r²SCAN gives an In atom (bonded to 6 O at 2.08 to 2.51 Å) in amorphous In-Zn-O with In:Zn = 2:1 (quenched sample no. 6, free of defects) (remark: such values missed their lab check, which had only other elements; a learned potential made the glass) a ¹¹⁵In NQCC (C_Q) of -308 MHz and an asymmetry parameter η of the electric field gradient tensor of 0.29.